compound & system & theory & remark & initial-state O 1s binding-energy shift (relative to its element's mean in the defect-free film) [eV] & initial-state O 1s binding-energy shift (relative to the same atom without the defect) [eV] \\
\hline
amorphous In-Ga-Zn oxide (In:Ga:Zn = 2:1:2) & O atom (bonded to 2 In and 1 Ga; 2.98 Å from the defect) at an O vacancy holding one H (charge +1; as H on metal; the missing O was bonded to 3 In and 1 Zn; nearest metals In at 1.8 Å, Zn at 2.0 Å, In at 2.2 Å, Ga at 3.5 Å and Zn at 3.7 Å) & r2SCAN & not checked against measurements; a learned potential made the glass; includes a lasting rearrangement of the glass; without the cell's charged background, about 0.2 eV higher per unit of positive charge; with the core hole its sign may differ & 0.15 & -0.13 \\
amorphous In-Zn oxide (In:Zn = 1:3) & O atom (of a hydroxyl; neighbours Zn at 2.09 Å (which has 4 O), In at 2.19 Å (6 O), In at 2.34 Å (6 O); H at 0.986 Å; 0.99 Å from the defect) at interstitial H (charge +1; as a hydroxyl; nearest metals Zn at 2.4 Å, Zn at 2.4 Å, Zn at 2.6 Å, In at 2.6 Å and In at 2.9 Å) & r2SCAN & not checked against measurements; a learned potential made the glass; without the cell's charged background, about 0.2 eV higher per unit of positive charge; with the core hole its sign may differ & 1.20 & 1.16 \\